Calculated properties

Tm2MgCS2 (P-3m1)
functional: r2SCAN+rVV10
remark: 4f levels left out
calculated E$_g$: 0.77 eV

Sc2TiO5 (Cmcm)
functional: DFT-HSE06
calculated E$_g$: 4.99 eV

H$_2$SiCO (Cmc2$_1$)
functional: an optimally tuned hybrid
calculated E$_g$: 8.04 eV

MgBe$_2$Al$_2$N$_4$ (P$\bar{3}$m1)
functional: DFT-HSE06
calculated E$_g$: 4.04 eV